Calculated properties

crystal  functional  remark  result
amorphous La50Ta19Hf17Bi14 oxide  r2SCAN+rVV10  a learned potential made the glass; this method failed its lab check; its conductivities tend to be low  thermal conductivity at 600 K from Allen-Feldman theory 0.779 W/mK
amorphous Sn66Zn34 oxide  r2SCAN+rVV10  a learned potential made the glass; this method failed its lab check; its conductivities tend to be low  thermal conductivity at 600 K from Allen-Feldman theory 0.937 W/mK
amorphous Si31.7Sr2.4O65.9  r2SCAN+rVV10  a learned potential made the glass; the cells have voids; this method failed its lab check; its conductivities tend to be low  thermal conductivity at 100 K from Allen-Feldman theory 0.429 W/mK; thermal conductivity at 150 K from Allen-Feldman theory 0.595 W/mK; thermal conductivity at 200 K from Allen-Feldman theory 0.711 W/mK; thermal conductivity at 250 K from Allen-Feldman theory 0.795 W/mK; thermal conductivity at 400 K from Allen-Feldman theory 0.948 W/mK; thermal conductivity at 500 K from Allen-Feldman theory 1.00 W/mK
amorphous Zn20.2Zr11.5Ga6.6Sn2.9O58.8  r2SCAN+rVV10  a learned potential made the glass; this method failed its lab check; its conductivities tend to be low  thermal conductivity at 600 K from Allen-Feldman theory 1.02 W/mK
amorphous Al18.6Si18.6O57.7N5  r2SCAN+rVV10  a learned potential made the glass; this method failed its lab check; its conductivities tend to be low  thermal conductivity at 100 K from Allen-Feldman theory 0.489 W/mK; thermal conductivity at 150 K from Allen-Feldman theory 0.724 W/mK; thermal conductivity at 200 K from Allen-Feldman theory 0.897 W/mK; thermal conductivity at 250 K from Allen-Feldman theory 1.02 W/mK; thermal conductivity at 400 K from Allen-Feldman theory 1.24 W/mK; thermal conductivity at 500 K from Allen-Feldman theory 1.32 W/mK
amorphous Hf26.2Ta4.9La1.6O67.2  r2SCAN+rVV10  a learned potential made the glass; this method failed its lab check; its conductivities tend to be low  thermal conductivity at 600 K from Allen-Feldman theory 0.966 W/mK
amorphous Na–O–Si (16.7 at.% Na, 58.3 at.% O and 25 at.% Si)  r2SCAN+rVV10  a learned potential made the glass; this method failed its lab check; its conductivities tend to be low  thermal conductivity at 100 K from Allen-Feldman theory 0.414 W/mK; thermal conductivity at 150 K from Allen-Feldman theory 0.549 W/mK; thermal conductivity at 200 K from Allen-Feldman theory 0.638 W/mK; thermal conductivity at 250 K from Allen-Feldman theory 0.701 W/mK; thermal conductivity at 400 K from Allen-Feldman theory 0.813 W/mK; thermal conductivity at 500 K from Allen-Feldman theory 0.854 W/mK
amorphous Ge12As7S81  r2SCAN+rVV10  a learned potential made the glass; this method failed its lab check; its conductivities tend to be low  thermal conductivity at 100 K from Allen-Feldman theory 0.143 W/mK; thermal conductivity at 150 K from Allen-Feldman theory 0.155 W/mK; thermal conductivity at 200 K from Allen-Feldman theory 0.161 W/mK; thermal conductivity at 250 K from Allen-Feldman theory 0.165 W/mK; thermal conductivity at 400 K from Allen-Feldman theory 0.169 W/mK; thermal conductivity at 500 K from Allen-Feldman theory 0.170 W/mK
amorphous SiN0.493 (2.327 g/cm3)  r2SCAN+rVV10  a learned potential made the glass; this method failed its lab check; its conductivities tend to be low  thermal conductivity at 100 K from Allen-Feldman theory 0.415 W/mK; thermal conductivity at 150 K from Allen-Feldman theory 0.590 W/mK; thermal conductivity at 200 K from Allen-Feldman theory 0.702 W/mK; thermal conductivity at 250 K from Allen-Feldman theory 0.774 W/mK; thermal conductivity at 400 K from Allen-Feldman theory 0.880 W/mK; thermal conductivity at 500 K from Allen-Feldman theory 0.911 W/mK
amorphous Al18.8Zr12.1La8.2O52.9N7.9  r2SCAN+rVV10  a learned potential made the glass; this method failed its lab check; its conductivities tend to be low  thermal conductivity at 600 K from Allen-Feldman theory 1.08 W/mK
amorphous GeTeSe (atomic ratio Ge:Te:Se = 47:22:31)  r2SCAN+rVV10  a learned potential made the glass; this method failed its lab check; its conductivities tend to be low  thermal conductivity at 100 K from Allen-Feldman theory 0.163 W/mK; thermal conductivity at 150 K from Allen-Feldman theory 0.173 W/mK; thermal conductivity at 200 K from Allen-Feldman theory 0.177 W/mK; thermal conductivity at 250 K from Allen-Feldman theory 0.178 W/mK; thermal conductivity at 400 K from Allen-Feldman theory 0.181 W/mK; thermal conductivity at 500 K from Allen-Feldman theory 0.181 W/mK
amorphous Si15.2Al11.8Hf11O45.9N16.1  r2SCAN+rVV10  a learned potential made the glass; this method failed its lab check; its conductivities tend to be low  thermal conductivity at 600 K from Allen-Feldman theory 0.960 W/mK
amorphous GeSbTeSe (atomic ratio Ge:Sb:Te:Se = 28:5:24:43)  r2SCAN+rVV10  a learned potential made the glass; this method failed its lab check; its conductivities tend to be low  thermal conductivity at 100 K from Allen-Feldman theory 0.127 W/mK; thermal conductivity at 150 K from Allen-Feldman theory 0.133 W/mK; thermal conductivity at 200 K from Allen-Feldman theory 0.136 W/mK; thermal conductivity at 250 K from Allen-Feldman theory 0.137 W/mK; thermal conductivity at 400 K from Allen-Feldman theory 0.139 W/mK; thermal conductivity at 500 K from Allen-Feldman theory 0.139 W/mK
amorphous TiO2  r2SCAN+rVV10  a learned potential made the glass; this method failed its lab check; its conductivities tend to be low  thermal conductivity at 600 K from Allen-Feldman theory 1.47 W/mK
amorphous Al24.2Mg6.7Ge5.5Si3.2O60.4  r2SCAN+rVV10  a learned potential made the glass; this method failed its lab check; its conductivities tend to be low  thermal conductivity at 100 K from Allen-Feldman theory 0.524 W/mK; thermal conductivity at 150 K from Allen-Feldman theory 0.798 W/mK; thermal conductivity at 200 K from Allen-Feldman theory 1.00 W/mK; thermal conductivity at 250 K from Allen-Feldman theory 1.15 W/mK; thermal conductivity at 400 K from Allen-Feldman theory 1.39 W/mK; thermal conductivity at 500 K from Allen-Feldman theory 1.47 W/mK
amorphous Hf12.9Sc9.3Zr8.2Al5.4O64.2  r2SCAN+rVV10  a learned potential made the glass; this method failed its lab check; its conductivities tend to be low  thermal conductivity at 600 K from Allen-Feldman theory 1.14 W/mK